First-principles data

hcp hafnium metal, -0.75% biaxial strain in the (10-10) plane
functional: DFT-r2SCAN
lowest optical phonon at the zone centre (negative if imaginary): 88.50 cm⁻¹